Calculated properties

When PdAu2Zn2 in #166 is calculated with HLE17, the density of states N(E) averaged over approximately E_F ± 0.2 eV is 0.244 states/eV per atom. We ran WC+SOC on MgScIrPt in #99 and found that its density of states N(E) averaged over approximately E_F ± 0.2 eV is 0.262 states/eV per atom. We ran r2SCAN meta-GGA on Ti3O in #65 and found that its density of states N(E) averaged over approximately E_F ± 0.2 eV is 0.493 states/eV per atom, its ⟨v_F⟩ is 3.345 10⁵ m/s, its direction-averaged Drude plasma frequency is 3.679 eV and its orientation-averaged ρλ product is 14.23 10⁻¹⁶ Ω m². When ZrMoN in #129 is calculated with r2SCAN meta-GGA, the density of states N(E) averaged over approximately E_F ± 0.2 eV is 0.398 states/eV per atom. When LaTiIr2Ga in #119 is calculated with GGA-PBEsol, the density of states N(E) averaged over approximately E_F ± 0.2 eV is 0.820 states/eV per atom, the Hill-averaged shear modulus G_H is 20.27 GPa, the Hill-averaged Young's modulus is 58.15 GPa, the stiffness matrix element C11 is 163.9 GPa, the stiffness matrix element C12 is 130.7 GPa and the stiffness matrix element C13 is 135.3 GPa. We ran PBEsol+SOC on Ni8AgAu in #10 and found that its density of states N(E) averaged over approximately E_F ± 0.2 eV is 1.571 states/eV per atom, its max. atomic spin moment m_s is 0.664 Bohr magnetons and its largest absolute orbital contribution to an atom's magnetic moment is 0.055 Bohr magnetons. We ran HSE06 hybrid DFT on Au2Al in #36 (remark: doubtful: it relaxed to a cell whose proportions differ from the given one's by over 8%) and found that its density of states N(E) averaged over approximately E_F ± 0.2 eV is 0.245 states/eV per atom. When Y2SiS in #123 (lattice fixed to that of Y2SiSe) is calculated with r2SCAN+SOC, the density of states N(E) averaged over approximately E_F ± 0.2 eV is 0.174 states/eV per atom and the ⟨v_F⟩ is 5.636 10⁵ m/s.